| Crystal | Functional | Remark | Adsorption energy from the free atom, once it has entered or rearranged the surface [eV] |
|---|---|---|---|
| a single Zr adatom on TiN(111), with a full layer of NH in the places of the next N | r2SCAN+rVV10 | this method missed its lab check on metal adatoms; an idealized termination; one such structure, met by chance | -6.727 |
| one adsorbed aluminum atom on a dimerized Si(100)-(2×1) surface whose dimer atoms each carry a single chlorine atom | r2SCAN+rVV10 | this method missed its lab check on metal adatoms; a lower site may have been missed; probably depends on the cell's size; one such structure, met by chance | -2.498 |
| single tungsten adatom at the B-type step edge, with its triangular microfacet, on aluminum (111) | r2SCAN+rVV10 | this method missed its lab check on metal adatoms; one such structure, met by chance | -7.987 |
| a single Os adatom on bare tetragonal W2N(001), of the β-Mo2N type | rev-vdW-DF2 | the same calculation in r2SCAN+rVV10 missed its lab check on metal adatoms; the surface is metastable, as it has a lower form; one such structure, met by chance | -7.854 |
| single molybdenum adatom at an A-type step, with its square microfacet, on Au(111) | r2SCAN+rVV10 | this method missed its lab check on metal adatoms; one such structure, met by chance | -4.517 |
| a single Ru adatom at a B step (with a triangular microfacet) of Ag(111) | r2SCAN+rVV10 | this method missed its lab check on metal adatoms; one such structure, met by chance | -3.979 |